DFT results

Formula & Method & Remark & Result \\
\hline
tetragonal Ba3SiO5(001)/ferroelectric orthorhombic ZrO2(100) junction & r²SCAN+rVV10 & - & interfacial work of separation 1.31 J/m²; shortest interfacial contact distance 1.95 angstrom; interface dipole (ID) -3.67 eV \\
tetragonal CuAl2(211)/cubic TiN(100) junction, lattice match 2 & r²SCAN+rVV10 & - & interfacial work of separation 1.44 J/m²; shortest interfacial contact distance 2.00 angstrom; contact potential difference Φ(CuAl2) − Φ(TiN) 1.49 eV \\
Fm-3m Ag(111) on R-3m TlSbTe2(0001) & r²SCAN+rVV10 & this method failed a lab check: work of separation & interfacial work of separation 0.613 J/m² \\
P63/mmc Ru(10-10) on P63/mmc VP(10-10) & r²SCAN+rVV10 & - & interfacial work of separation 4.39 J/m²; shortest interfacial contact distance 2.21 angstrom; contact potential difference Φ(Ru) − Φ(VP) -0.0904 eV \\
fcc Ag(111)/tetragonal Ca2ZnN2(001) junction & r²SCAN+rVV10 & this method failed a lab check: work of separation & interfacial work of separation 0.886 J/m² \\
orthorhombic YFeO3(001)/cubic SrTiO3(110) junction & r²SCAN+rVV10 & - & interfacial work of separation 2.91 J/m²; shortest interfacial contact distance 1.90 angstrom; interface dipole (ID) -0.0602 eV \\
cubic YSe(100)/B20 PdGa(110) junction & r²SCAN+rVV10 & - & interfacial work of separation 1.88 J/m²; shortest interfacial contact distance 2.62 angstrom; contact potential difference Φ(YSe) − Φ(PdGa) -1.85 eV \\
α-Ge3N4(10-10)/tetragonal CuInSe2(110) junction & r²SCAN+rVV10 & - & interfacial work of separation 1.41 J/m²; shortest interfacial contact distance 1.85 angstrom; interface dipole (ID) 0.361 eV \\
Ir(111) on Sn-ended SrSnO3(010) (orthorhombic perovskite structure) & r²SCAN+rVV10 & this method failed a lab check: a work of adhesion's change between two substrates & interfacial work of separation 2.13 J/m²; work of adhesion (capped at twice the metal surface energy) 2.13 J/m²; contact angle 106 ° \\
fcc Pt(110)/tetragonal Y2BiO2(101) junction & r²SCAN+rVV10 & - & interfacial work of separation 2.58 J/m²; shortest interfacial contact distance 2.17 angstrom; contact potential difference Φ(Pt) − Φ(Y2BiO2) 1.83 eV \\
Mo(110) in contact with scheelite-type LiYF4(112) & r²SCAN+rVV10 & this method failed a lab check: a work of adhesion's change between two substrates & interfacial work of separation 0.630 J/m²; work of adhesion (capped at twice the metal surface energy) 0.635 J/m²; contact angle 144 ° \\
orthorhombic BaPdS2(010)/GaSe(0001) [P63/mmc] junction, lattice match 2 & r²SCAN+rVV10 & - & interfacial work of separation 0.310 J/m²; shortest interfacial contact distance 3.35 angstrom; interface dipole (ID) -0.482 eV \\
C49 ZrSi2(010)/cubic ZrN(100) junction & r²SCAN+rVV10 & - & interfacial work of separation 2.67 J/m²; shortest interfacial contact distance 2.84 angstrom; contact potential difference Φ(ZrSi2) − Φ(ZrN) 3.32 eV \\
hexagonal CaP(10-10)/cubic GaAs(110) junction & r²SCAN+rVV10 & - & interfacial work of separation 1.13 J/m²; shortest interfacial contact distance 2.46 angstrom; interface dipole (ID) -1.97 eV \\
tetragonal CoPt(001)/cubic YPd3(100) junction & r²SCAN+rVV10 & - & interfacial work of separation 3.94 J/m²; shortest interfacial contact distance 2.49 angstrom; contact potential difference Φ(CoPt) − Φ(YPd3) -0.264 eV \\
orthorhombic Sb2S3(100)/cubic RbI(100) junction & r²SCAN+rVV10 & - & interfacial work of separation 0.203 J/m²; shortest interfacial contact distance 3.48 angstrom; interface dipole (ID) 0.384 eV \\
hexagonal MnSb(10-11)/tetragonal MoSi2(101) junction & r²SCAN+rVV10 & - & interfacial work of separation 2.20 J/m²; shortest interfacial contact distance 2.44 angstrom; contact potential difference Φ(MnSb) − Φ(MoSi2) -1.65 eV \\
cubic CoSi2(110)/tetragonal Ba2Nb5O9(001) junction & r²SCAN+rVV10 & - & interfacial work of separation 1.32 J/m²; shortest interfacial contact distance 3.34 angstrom; contact potential difference Φ(CoSi2) − Φ(Ba2Nb5O9) 3.02 eV \\
fcc Al(111)/rosiaite-type PbSb2O6(10-11) junction & r²SCAN+rVV10 & this method failed a lab check: work of separation & interfacial work of separation 1.99 J/m² \\
tetragonal Ti5Te4(110)/cubic SrO(100) junction & r²SCAN+rVV10 & this method failed a lab check: work of separation & interfacial work of separation 0.771 J/m² \\
cementite-type Cr3C(011)/fcc Cu(100) junction, lattice match 3 & r²SCAN+rVV10 & - & interfacial work of separation 3.85 J/m²; shortest interfacial contact distance 2.33 angstrom; contact potential difference Φ(Cr3C) − Φ(Cu) 0.269 eV \\
Ag(111) in contact with Ti-terminated 211 MAX-type Ti2AlC(0001) & r²SCAN+rVV10 & - & interfacial work of separation 3.39 J/m²; work of adhesion (capped at twice the metal surface energy) 2.48 J/m²; contact angle 0 °; equilibrium interface separation deq 2.42 angstrom \\
tetragonal La2O2Te(101)/cubic HfO2(111) junction, lattice match 2 & r²SCAN+rVV10 & - & interfacial work of separation 0.779 J/m²; shortest interfacial contact distance 1.93 angstrom; interface dipole (ID) -1.28 eV \\
hexagonal NbAu2(11-20)/orthorhombic CoB(210) junction & r²SCAN+rVV10 & - & interfacial work of separation 3.81 J/m²; shortest interfacial contact distance 2.18 angstrom; contact potential difference Φ(NbAu2) − Φ(CoB) 0.00574 eV \\